Simulation summary

trigonal Al₂ScSi₂(0001) surface (No. 164), 6.2 Å film by DFT-LDA → theoretical E_gap 0.00 eV